Computed values

the N_2O≡Si• dangling bond with added H, near the Si2N2O/Si(001) interface (3.4 Å into the amorphous Si2N2O from interface 2) was studied in hybrid DFT (HSE06) (remark: one site in one model; a lower structure may be missing; a form with H as a separate proton is probably lower; not checked against measurements), where its binding energy of H referenced to interstitial H (4.5 Å into the amorphous Si2N2O), Fermi energy at the VBM of Si, positive = bound equals -1.76 eV. Within transition-state theory with Eckart tunneling on PBE0-D3(BJ)//ωB97X-D3(BJ), the gas-phase formation of InH2(CH3) and SiH3CH3 from InH(CH3)2 and SiH4 via ligand exchange (remark: not checked against measurements) is found to have a log10(k∞/cm³ molecule⁻¹ s⁻¹) at 100 °C of -30.0, a log10(k∞/cm³ molecule⁻¹ s⁻¹) at 200 °C of -26.5, a log10(k∞/cm³ molecule⁻¹ s⁻¹) at 300 °C of -24.2 and a log10(k∞/cm³ molecule⁻¹ s⁻¹) at 400 °C of -22.5. Within one-shot HSE06 on r²SCAN+rVV10 orbitals and geometries, a free-standing (011) slab of polar orthorhombic (Pca21) Hf0.5Zr0.5O2 with 8 cation layers (polar axis c, Hf and Zr in alternate planes, with 1 NH3 taken up on each face per 37 Å² cell) (remark: not checked against measurements; includes the effect of the field from its faces' net charge; the bare film is only metastable; it may have no barrier to the lower form; only metastable) is found to have a binding energy per adsorbed NH3 relative to the pristine film (negative for favorable binding) of -1.163 eV. a layer of atomic O on the Si/Ti-terminated C54-TiSi2(131) surface (axes a < b < c, 5.4 O atoms/nm²) was studied in BEEF-vdW on rescaled rev-vdW-DF2 geometries (remark: the same calculation in rev-vdW-DF2 missed its lab check on pure metals), where its mean adsorption energy per O atom, O taken from gaseous H2O minus H2, negative if exothermic equals -1.58 eV. aqueous [Ba(NH3)(OH)(H2O)5]⁺ (capped octahedral, singlet) was studied in B3LYP-D4/C-PCM with 12 explicit outer waters, where its number of hydrogen bonds accepted from the solute by outer-shell water molecules equals 10 and its no. of H-bonds accepted from outer H₂O equals 4. An In atom (bonded to 6 O; 2.89 Å from the defect) at an O vacancy holding one H (charge -1; as H on metal; the missing O was bonded to 2 Ga and 1 Zn; nearest metals Ga at 1.5 Å, Ga at 1.5 Å, Zn at 2.0 Å, Zn at 3.8 Å and In at 3.8 Å) in amorphous InGaZnO4 was studied in LAK on r²SCAN geometries (remark: such values missed their lab check, which had only other elements; a learned potential made the glass; metals trap two of the electrons, and in HSE06 such forms are almost never as stable as charge +1), where its ¹¹⁵In quadrupole coupling C_Q (eQV_zz/h) equals 153 MHz. The (Hf_Al + Hf_Al) complex in theta-Al2O3 (in its lowest form at each charge) was studied in DFT (r2SCAN) (remark: not checked against measurements), where its trap level Et − Ev (1+/0) equals 4.38 eV, its pressure dependence of the (+1/0) level above EV, d(ET − EV)/dP equals -7 meV/GPa and its d[EC − ε(+1/0)]/dP equals 52 meV/GPa. aluminum on the gallium site with added fluorine near the interface of a-HfO2 on a-InGaZnO4 (2.9 Å into the amorphous InGaZnO4 from interface 1) was studied in HISS (remark: one site in one model; not checked against measurements), where its binding energy Eb referenced to an isolated F atom, positive for a bound state, with the defect charge unchanged at +1 equals 3.09 eV, its binding energy Eb referenced to an isolated F atom, positive for a bound state, with the defect charge unchanged at 0 equals 2.00 eV, its energy required to remove the F atom to a free atom, with the Fermi level at the VBM of amorphous InGaZnO4 equals 1.33 eV and its E_bind of F (isolated-atom reference, positive = stable against loss of the atom), EF at mid-gap of amorphous InGaZnO4 equals 2.65 eV. Within r²SCAN ΔSCF on HSE06 geometries, an O atom (bonded to 3 Zr at 2.03 to 2.27 Å; 1.7 Å from the defect's centre; 2.6 Å into the amorphous ZrO2 from the interface) at an O vacancy (charge 0; 4.1 Å into the amorphous ZrO2 from the interface) in a stack of non-crystalline ZrO2 layer over a non-crystalline Al2O3 underlayer (remark: atoms' shifts narrowly missed their lab check; one small model of the interface; includes a wider rearrangement of the stack) is found to have a ΔEB(O 1s) referenced to the average line position inside the a-ZrO2 layer without the defect of 0.23 eV. Within hybrid DFT (HSE06), the (O_C + Ti_Si) complex in 4H-SiC (space group P63mc) (4H polytype, charge +1, spin 1/2, on the hexagonal site of C and the quasi-cubic site of Si, about Cs symmetry, nucleus: Ti with 3 C at 2.00 to 2.14 Å and 1 O at 2.13 Å, part of the defect and with the most spin) is found to have a site spin magnetisation (Voronoi-cell integration) of 0.859 electrons, a l = 0 projected spin population in the atom's PAW sphere of 0.007 electrons, a p-orbital spin population in the atom's PAW sphere of 0.005 electrons and an atomic d spin population ρd (PAW sphere) of 0.796 electrons. the attack of HF on Sn(OH)3-OSn(OH)2CH3 (a cluster representing a tin-oxo resist) that breaks the Sn–O bond in water (3 further explicit waters, etchant at 1 mol/L, a path on which the metal first binds the new group) was studied in ωB97M-V/C-PCM//B3LYP-D4 (remark: this method missed its lab check; the change with temperature is unreliable; the metal has fewer neighbors than in many solids, so may react far more easily than its film; the metal may hold too few waters; ωB97M-V's barriers on metals are below measured ones; forms with a further bridge, which can be much lower, were left out), where its log₁₀(k_TST/s⁻¹) per bond (80 °C, [etchant] = 1 M) equals 7.4. Within DFT (r2SCAN), vacancy-assisted Au migration in TiSi (space group Pnma) (on Ti's site, paired with a vacancy of Ti, axes b < c < a) is found to have a net Bader charge of the Au atom in the transition state of -0.81 e, a local magnetic moment on Au in the transition state of 0 Bohr magnetons, a saddle-point relaxation volume of 8.2 Å^3, a minimum Au-Si distance at the transition state of 2.44 Å and a minimum Au-Ti distance at the transition state of 2.99 Å.